Calculated properties

With HSE06 on r2SCAN geometries, we obtain for a Ga atom (bonded to 4 O; 2.89 Å from the defect) at an O vacancy (charge +2; the missing O was bonded to 2 Ga and 2 Zn; nearest metals Zn at 2.1 Å, Ga at 2.3 Å, Ga at 2.4 Å, Zn at 2.4 Å and Ga at 2.9 Å) in low-density non-crystalline InGaZnO₄ (mass density 5.53 g/cm³) (remark: such values missed their lab check; a learned potential made the glass) a gallium-71 quadrupolar coupling C_Q of -21.3 MHz.
With RPBE//rev-vdW-DF2, we obtain for the surface reaction BHN(C(CH₃)(NCH(CH₃)₂))(CH(CH₃)₂)(ads) → iPr-amd(ads) + BH(ads) on Cu(111) (iPr-amd: N,N'-diisopropylacetamidinate) a reaction barrier measured from the adsorbed reactant of 1.60 eV.
With r2SCAN+rVV10 with HSE06 band edges, we obtain for a Cl-on-Se substitution in rhombohedral InSe (on the 3a site with 3 In neighbours at a mean 2.65 Å) (remark: this method missed its lab check) a maximum stable charge state of 1 e and a lower end of the stable charge-state range of 0.00 e.
Calculations on a Hf atom (bonded to 4 O, and to Mo of the surface) of intact adsorbed Hf(OMe)4 on bare Mo(110) surface (coverage 0.89 per nm²) with r2SCAN on r2SCAN+rVV10 geometries yield a Bader atomic charge q(Hf) in the electronic ground state of 2.15 e, a Bader charge of Hf with the core hole (hole charge included) of 1.82 e and a number of electrons gained by the adsorbate on core-hole formation from Bader analysis, which overestimates the charge transfer of 1.16.
Calculations on YAl2Ge2 in P-3m1 (r2SCAN structure) with r2SCAN meta-GGA yield a Sharvin conductance per unit area through the (0001) plane of 0.145 ×10¹⁵ S/m², a Sharvin conductance per unit area through the (101̄0) plane of 0.506 ×10¹⁵ S/m², a Sharvin conductance per unit area through the (112̄0) plane of 0.513 ×10¹⁵ S/m² and a Sharvin conductance per unit area through the (101̄1) plane of 0.453 ×10¹⁵ S/m².
Calculations on an ordered monolayer of the carboxylic acid C5H10O2 (R-COOH → RCOO* + H*, R = butyl, H* on a surface anion) on bare (111) surface of Cu₂O (3.23 molecules per nm², 1 per cell) with optB88-vdW on rev-vdW-DF2 geometries (remark: not checked against measurements; a non-stoichiometric surface may be more stable; includes a rearrangement of the surface) yield an energy of reaction per attached molecule starting from the unfunctionalised substrate and the gas (negative if downhill) of -2.02 eV.
With DFT-LDA, we obtain for (Ca, Ge)-codoped AlN in the rocksalt structure (12.5% and 12.5% of cation sites, respectively) (stress-free, one quasi-random Al36Ca6Ge6N48 cell) (remark: the same calculation in r2SCAN+rVV10 missed its lab check) a relative energy with respect to the wurtzite phase of 291.7 meV per formula unit.
With transition-state theory on CCSD(T)//PBE0-D3(BJ), we obtain for the gas-phase reaction PdCp(allyl) + HF → PdCpF + propene (remark: not checked against measurements; the saddle lies below the separated products; a ground state's spin is unsure; the products need a change of spin; the barrier from the reactants' complex may be much higher) a log10 of the pseudo-first-order rate coefficient (s⁻¹) at 200 °C under 100 Pa of the co-reactant of -8.7, a log10 of the pseudo-first-order rate coefficient (s⁻¹) at 300 °C under 100 Pa of the co-reactant of -6.6 and a log10 of the pseudo-first-order rate coefficient (s⁻¹) at 400 °C under 100 Pa of the co-reactant of -5.2.